{"compound": "CoPdSbAs", "space_group": "Pmm2", "system": "-2.4% biaxial strain in the (001) plane", "method": "PET-OMAD-S (machine-learned potential)", "strain-induced change in total energy [meV atom⁻¹]": 9.950, "⟨σ∥⟩ (tension positive) [GPa]": -3.979}
{"compound": "3C-GeC", "system": "+1% biaxial strain in the (001) plane", "method": "PET-OMat-S (machine-learned potential)", "strain-induced change in total energy [meV atom⁻¹]": 2.404, "⟨σ∥⟩ (tension positive) [GPa]": 3.158}
{"compound": "Al2InN3", "space_group": "P-3m1", "system": "-1% biaxial strain in the (0001) plane", "method": "PET-OMat-S (machine-learned potential)", "strain-induced change in total energy [meV atom⁻¹]": 3.209, "⟨σ∥⟩ (tension positive) [GPa]": -5.073}
{"compound": "ordered W0.25Mo0.75S2", "space_group": "Pmm2", "system": "-1% biaxial strain in the (010) plane", "method": "r2SCAN+D3(BJ)", "strain-induced change in total energy [meV atom⁻¹]": 3.646, "⟨σ∥⟩ (tension positive) [GPa]": -3.114}
{"compound": "MnFeCo3Ni3", "space_group": "P-4m2", "system": "-2% biaxial strain in the (001) plane", "method": "SevenNet-l3i5 (machine-learned potential)", "strain-induced change in total energy [meV atom⁻¹]": 6.190, "⟨σ∥⟩ (tension positive) [GPa]": -4.640}
{"compound": "2H-GaS", "system": "-2.25% biaxial strain in the (0001) plane", "method": "DFT (LDA)", "strain-induced change in total energy [meV atom⁻¹]": 10.48, "⟨σ∥⟩ (tension positive) [GPa]": -3.745}
{"compound": "KBiHf2O6", "space_group": "Pmm2", "system": "+3% uniaxial strain along [010], other dimensions held", "method": "SevenNet-0 (machine-learned potential)", "strain-induced change in total energy [meV atom⁻¹]": 8.292, "uniaxial normal stress (compression negative) [GPa]": 5.912}
{"compound": "ZrS2", "system": "sheet, +2% uniaxial strain along a shortest lattice vector", "method": "DFT (LDA)", "strain-induced change in total energy [meV atom⁻¹]": 3.153, "uniaxial stress (tension positive) [N/m]": 1.492}
{"compound": "LaPrCl6", "space_group": "P-6", "system": "+2.4% biaxial strain in the (0001) plane, other dimensions held", "method": "PET-OMat-S (machine-learned potential)", "strain-induced change in total energy [meV atom⁻¹]": 5.830, "⟨σ∥⟩ (tension positive) [GPa]": 1.287}
{"compound": "CdAl4", "space_group": "R-3m", "system": "+1% uniaxial strain along [11-20]", "method": "SevenNet-l3i5 (machine-learned potential)", "strain-induced change in total energy [meV atom⁻¹]": 0.232, "uniaxial normal stress (compression negative) [GPa]": 0.390}
{"compound": "hexagonal La2O3", "space_group": "P-3m1", "system": "-2.4% biaxial strain in the (0001) plane", "method": "PET-OMat-S+D3(BJ) (machine-learned potential)", "strain-induced change in total energy [meV atom⁻¹]": 13.88, "⟨σ∥⟩ (tension positive) [GPa]": -5.774}
{"compound": "alpha-GeTe", "system": "+2.4% uniaxial strain along [0001], other dimensions held", "method": "DFT-PBEsol", "strain-induced change in total energy [meV atom⁻¹]": 2.397, "uniaxial normal stress (compression negative) [GPa]": 1.250}
{"compound": "In2Ga2As3P", "space_group": "P3m1", "system": "+2% biaxial strain in the (10-10) plane", "method": "GFN1-xTB (tight binding)", "strain-induced change in total energy [meV atom⁻¹]": 6.668, "⟨σ∥⟩ (tension positive) [GPa]": 2.151}
{"compound": "AgIn", "space_group": "P3m1", "system": "+2.4% biaxial strain in the (0001) plane", "method": "MACE-MPA-0 (machine-learned potential)", "strain-induced change in total energy [meV atom⁻¹]": 3.670, "⟨σ∥⟩ (tension positive) [GPa]": 1.056}
{"compound": "Fe7Ni", "space_group": "Im-3m", "system": "-1.5% uniaxial strain along [110]", "method": "EAM (force field)", "strain-induced change in total energy [meV atom⁻¹]": 1.613, "uniaxial normal stress (compression negative) [GPa]": -2.906}
{"compound": "CuInAsCl", "space_group": "I2_12_12_1", "system": "+1% biaxial strain in the (100) plane", "method": "DFT (LDA)", "strain-induced change in total energy [meV atom⁻¹]": 0.693, "⟨σ∥⟩ (tension positive) [GPa]": 0.465}